Simulation summary

| compound | space group | case | functional | remark | result |
|---|---|---|---|---|---|
| cubic Y2O3 | No. 206 | Cu dopant on an Y site, 0 charge state, total spin 1, Y site with 6 bonds to O averaging 2.28 Å, approximate point group S6 | r2SCAN on HSE06 geometries | - | total net spin on copper atoms 0.93 electrons; total net spin on oxygen atoms 1.06 electrons; total net spin on yttrium atoms 0.01 electrons |
| diamond-cubic Ge | No. 227 | Cu at a substitutional site, measured cell parameters, net charge -2, electron spin 1/2, defect symmetry close to Cs | r2SCAN on HSE06 geometries | probably depends on the cell's size; sensitive to the k-mesh | total net spin on copper atoms 0.16 electrons; total net spin on germanium atoms 0.84 electrons |
| m-HfO2 | - | interstitial Cu atom next to an Y dopant on a Hf site, q = +1, S = 1/2, approximately C1 symmetry | r2SCAN on HSE06 geometries | - | total net spin on copper atoms 0.56 electrons; total net spin on hafnium atoms -0.01 electrons; total net spin on oxygen atoms 0.45 electrons; total net spin on yttrium atoms 0.00 electrons |
| α-quartz SiO2 | P3221 | Sn on Si's site next to interstitial Cu, charge 0, spin 1/2, about C1 symmetry | r2SCAN on HSE06 geometries | this charge is never the stable one | total net spin on copper atoms 0.03 electrons; total net spin on oxygen atoms 0.52 electrons; total net spin on silicon atoms 0.01 electrons; total net spin on tin atoms 0.44 electrons |
| wurtzite ZnO | No. 186 | S dopant on an O site next to a Cu dopant on a Zn site, charge state 0, total spin 1/2, point group approx. Cs | DD-PBE0 on HSE06 geometries | - | total net spin on copper atoms 0.69 electrons; total net spin on oxygen atoms 0.17 electrons; total net spin on sulfur atoms 0.12 electrons; total net spin on zinc atoms 0.02 electrons |